Task: estimate the dielectric-dependent r²SCAN hybrid on r²SCAN geometries result for interstitial Al at the Si core of the basal 30° Shockley partial in SiC (space group P63mc) (4H polytype, Burgers vector 1/3⟨1-100⟩, line along ⟨11-20⟩, glide plane (0001), core structure: glide set, with its core atoms paired along the line, one defect per 12.3 Å of line) (remark: the same calculation in r2SCAN missed its lab check in Si).
Answer: dislocation binding energy of the defect with charge +3, positive if attractive 1.31 eV

Q: What does HSE06 on r²SCAN geometries give for germanium on the aluminum sublattice at a threading screw dislocation with b = [0001] in AlN (space group P6₃mc, #186) (screw dislocation, b = [0001], line parallel to b, lowest-energy core configuration found, 1 defect per 10.0 Å of dislocation length) (remark: the same calculation in r2SCAN missed its lab check in Si)?
A: The dislocation binding energy of the defect with charge +1, positive if attractive is 0.38 eV and the dislocation binding energy of the defect with charge -1, positive if attractive is 4.14 eV.

Task: estimate the r2SCAN result for As_Si at the 60° perfect dislocation in Si (space group Fd3̄m, #227) (Burgers vector 1/2⟨110⟩, line along ⟨110⟩, glide plane (111), core structure: glide set, with a 5/7 ring and its core atoms paired along the line, one defect per 15.4 Å of line) (remark: this method missed its lab check).
Answer: E_b to the dislocation (E_b > 0 attractive), E_F − E_VBM = 0.21 eV 0.29 eV and E_b to the dislocation (E_b > 0 attractive), E_F − E_VBM = 0.34 eV 0.28 eV

Q: What does RPBE on PBEsol geometries give for Ru solute substituting for Ag at the edge dislocation with Burgers vector 1/2⟨110⟩ in Ag (space group Fm3̄m, #225) (dislocation with b = 1/2⟨110⟩ lying along ⟨112⟩ in the (111) slip plane, defect–image distance 9.9 Å along the line) (remark: the same calculation in r2SCAN missed its lab check)?
A: The binding energy to the dislocation (positive = attractive) is 0.00 eV.

Q: What does r2SCAN give for C_Sb at the Sb core of the 30° Shockley partial dislocation in GaSb (space group F4̄3m, #216) (Burgers vector 1/6⟨112⟩, line along ⟨110⟩, glide plane (111), core structure: glide set, with its core atoms paired along the line, one defect per 17.3 Å of line) (remark: this method missed its lab check in Si; includes the potential of a charged line, which depends on the cell)?
A: The dislocation binding energy of the defect with charge -1, positive if attractive is 0.62 eV.

Task: estimate the PBEsol result for Cr on Pt's site at the 1/2⟨110⟩ 60° dislocation in Pt (space group Fm-3m) (Burgers vector 1/2⟨110⟩, line along ⟨110⟩, glide plane (111), one defect per 8.3 Å of line) (remark: the same calculation in r2SCAN missed its lab check in other metals).
Answer: binding energy to the dislocation (positive = attractive) 0.03 eV

Task: estimate the r2SCAN result for H interstitial at the 90° Shockley partial dislocation in Ge (space group Fd3̄m, #227) (Burgers vector 1/6⟨112⟩, line along ⟨110⟩, glide plane (111), core structure: glide set, with the single-period reconstruction, one defect per 16.1 Å of line) (remark: this method missed its lab check in Si; the clean core has a lower form, which was corrected for).
Answer: E_b to the dislocation (E_b > 0 attractive), E_F − E_VBM = 0.02 eV 0.66 eV and E_b to the dislocation (E_b > 0 attractive), E_F − E_VBM = 0.25 eV 1.12 eV

Task: estimate the PBEsol result for Ge solute substituting for Nb at the edge dislocation with Burgers vector 1/2⟨111⟩ in Nb (space group Im3̄m, #229) (dislocation with b = 1/2⟨111⟩ lying along ⟨112⟩ in the (110) slip plane, defect–image distance 8.0 Å along the line) (remark: the same calculation in r2SCAN missed its lab check in other metals).
Answer: binding energy to the dislocation (positive = attractive) 0.56 eV

Task: estimate the r2SCAN result for Ni substituting for Ga at an undissociated screw dislocation in GaAs (space group F4̄3m, #216) (Burgers vector 1/2⟨110⟩, line along ⟨110⟩, core structure: glide set, reconstructed with a double period, one defect per 16.0 Å of line) (remark: this method missed its lab check in Si).
Answer: dislocation binding energy of the defect with charge -1, positive if attractive 0.49 eV and dislocation binding energy of the defect with charge 0, positive if attractive 0.53 eV

Task: estimate the dielectric-dependent r²SCAN hybrid on r²SCAN geometries result for As_Al at the Al core of the 30° Shockley partial dislocation in AlAs (space group F4̄3m, #216) (Burgers vector 1/6⟨112⟩, line along ⟨110⟩, glide plane (111), core structure: glide set, with its core atoms paired along the line, one defect per 16.1 Å of line) (remark: the same calculation in r2SCAN missed its lab check in Si; includes the potential of a charged line, which depends on the cell).
Answer: segregation energy from the bulk (charge state +1) to the dislocation core (charge state +2), Fermi level at mid-gap, sign chosen so that positive means attraction 1.83 eV

Q: What does dielectric-dependent r²SCAN hybrid on r²SCAN geometries give for Zn-site Li at the 30° S-core Shockley partial in ZnS (space group F4̄3m, #216) (Burgers vector 1/6⟨112⟩, line along ⟨110⟩, glide plane (111), core structure: glide set, unreconstructed, one defect per 15.2 Å of line) (remark: the same calculation in r2SCAN missed its lab check in Si; only the best place tried, as it's hardly bound or is repelled; the clean core has a lower form, which was corrected for; includes the potential of a charged line, which depends on the cell)?
A: The segregation energy from the bulk (charge state -1) to the dislocation core (charge state +1), Fermi level at mid-gap, sign chosen so that positive means attraction is -0.10 eV.

Task: estimate the HSE06 on r²SCAN geometries result for N on As's site at the B core of the 30° Shockley partial in BAs (space group F-43m) (Burgers vector 1/6⟨112⟩, line along ⟨110⟩, glide plane (111), core structure: glide set, with its core atoms paired along the line, one defect per 13.5 Å of line) (remark: the same calculation in r2SCAN missed its lab check in Si).
Answer: dislocation binding energy of the defect with charge 0, positive if attractive 0.76 eV

Q: What does r²SCAN on PBEsol geometries give for Re substituting for Mo at a ⟨100⟩ edge dislocation in Mo (space group Im3̄m, #229) (⟨100⟩(011) slip system, dislocation line along ⟨011⟩, one defect every 8.9 Å along the dislocation) (remark: this method missed its lab check in other metals)?
A: The binding energy to the dislocation (positive = attractive) is 0.50 eV.

Q: What does r²SCAN on PBEsol geometries give for Au on Al's site at the 1/2⟨110⟩ 60° dislocation in Al (space group Fm-3m) (Burgers vector 1/2⟨110⟩, line along ⟨110⟩, glide plane (111), one defect per 8.5 Å of line) (remark: this method missed its lab check)?
A: The binding energy to the dislocation (positive = attractive) is 0.14 eV.

Q: What does r2SCAN give for interstitial Li at the Ga core of the Lomer edge dislocation in GaP (space group F-43m) (Burgers vector 1/2⟨110⟩, line along ⟨110⟩, glide plane (001), core structure: 5/7 ring, one defect per 15.4 Å of line) (remark: this method missed its lab check in Si; includes the potential of a charged line, which depends on the cell; the crystal between the cell's cores is strongly sheared)?
A: The E_b to the dislocation (E_b > 0 attractive), E_F − E_VBM = 0.34 eV is 0.85 eV and the E_b to the dislocation (E_b > 0 attractive), E_F − E_VBM = 1.14 eV is 0.85 eV.

Task: estimate the RPBE on PBEsol geometries result for Au on Ta's site at the 1/2⟨111⟩ 71° mixed dislocation in Ta (space group Im-3m) (Burgers vector 1/2⟨111⟩, line along ⟨111⟩, glide plane (110), one defect per 8.5 Å of line) (remark: the same calculation in r2SCAN missed its lab check).
Answer: binding energy to the dislocation (positive = attractive) 0.20 eV

Q: What does dielectric-dependent r²SCAN hybrid on r²SCAN geometries give for interstitial Cu at the Sb core of the 30° Shockley partial in AlSb (space group F-43m) (Burgers vector 1/6⟨112⟩, line along ⟨110⟩, glide plane (111), core structure: glide set, with its core atoms paired along the line, one defect per 17.5 Å of line) (remark: the same calculation in r2SCAN missed its lab check in Si; the clean core has a lower form, which was corrected for; includes the potential of a charged line, which depends on the cell)?
A: The segregation energy from the bulk (charge state +1) to the dislocation core (charge state -1), Fermi level at mid-gap, sign chosen so that positive means attraction is 1.32 eV.

Task: estimate the dielectric-dependent r²SCAN hybrid on r²SCAN geometries result for P-site N at the 30° B-core Shockley partial in BP (space group F4̄3m, #216) (Burgers vector 1/6⟨112⟩, line along ⟨110⟩, glide plane (111), core structure: glide set, with its core atoms paired along the line, one defect per 12.8 Å of line) (remark: the same calculation in r2SCAN missed its lab check in Si).
Answer: dislocation binding energy of the defect with charge 0, positive if attractive 0.64 eV

Q: What does HSE06 on r²SCAN geometries give for Cu_i at the In core of the Lomer edge dislocation in InP (space group F4̄3m, #216) (Burgers vector 1/2⟨110⟩, line along ⟨110⟩, glide plane (001), core structure: 5/7 ring, one defect per 16.7 Å of line) (remark: the same calculation in r2SCAN missed its lab check in Si; includes the potential of a charged line, which depends on the cell; the crystal between the cell's cores is strongly sheared)?
A: The E_b to the dislocation (E_b > 0 attractive), E_F − E_VBM = 0.59 eV is 0.61 eV and the E_b to the dislocation (E_b > 0 attractive), E_F − E_VBM = 0.91 eV is 0.61 eV.

Q: What does r2SCAN give for Be interstitial at the perfect 1/3⟨11-20⟩(0001) screw dislocation in GaN (space group P6₃mc, #186) (Burgers vector 1/3⟨11-20⟩, line along ⟨11-20⟩, core structure: shuffle set, in the middle of a six-membered ring, one defect per 12.7 Å of line) (remark: this method missed its lab check in Si; the core shifts or is rebuilt, so it depends on the defects' spacing)?
A: The dislocation binding energy of the defect with charge +2, positive if attractive is 2.24 eV.

Q: What does r2SCAN give for oxygen interstitial at the Lomer edge dislocation in C (space group Fd3̄m, #227) (Burgers vector 1/2⟨110⟩, line along ⟨110⟩, glide plane (001), core structure: 5/7 ring, one defect per 10.1 Å of line) (remark: this method missed its lab check in Si; the crystal between the cell's cores is strongly sheared)?
A: The dislocation binding energy of the defect with charge 0, positive if attractive is 7.87 eV.

Task: estimate the dielectric-dependent r²SCAN hybrid on r²SCAN geometries result for Na interstitial at a threading edge dislocation in ZnO (space group P6₃mc, #186) (Burgers vector 1/3⟨11-20⟩, line along [0001], glide plane (1-100), core structure: 8 ring, one defect per 10.4 Å of line) (remark: the same calculation in r2SCAN missed its lab check in Si; the core shifts or is rebuilt, so it depends on the defects' spacing).
Answer: dislocation binding energy of the defect with charge +1, positive if attractive 1.91 eV

Task: estimate the r²SCAN on RPBE geometries result for Rh on Ni's site at the 1/2⟨110⟩ edge dislocation in Ni (space group Fm-3m) (Burgers vector 1/2⟨110⟩, line along ⟨112⟩, glide plane (111), one defect per 8.7 Å of line) (remark: this method missed its lab check).
Answer: binding energy to the dislocation (positive = attractive) 0.27 eV